Interstitial H (charge +1; 0.4 Å into the orthorhombic Hf0.5Zr0.5O2 from the interface; nearest its centre are H at 0.0 Å, O at 1.0 Å and O at 2.1 Å) in a stack of o-Hf0.5Zr0.5O2(100) on a-SiO2 was studied in PBEsol on HSE06 geometries (remark: atoms' shifts narrowly missed their lab check; one small model of the interface; the alloy is an ordered stand-in), where its change in initial-state Zr 3d binding energy caused by the defect at one atom 3.5 Å from its centre equals 0.17 eV, its change in initial-state Si 2p binding energy caused by the defect at one atom 3.5 Å from its centre equals 0.21 eV and its change in initial-state Si 2p binding energy caused by the defect at one atom 3.6 Å from its centre equals 0.32 eV.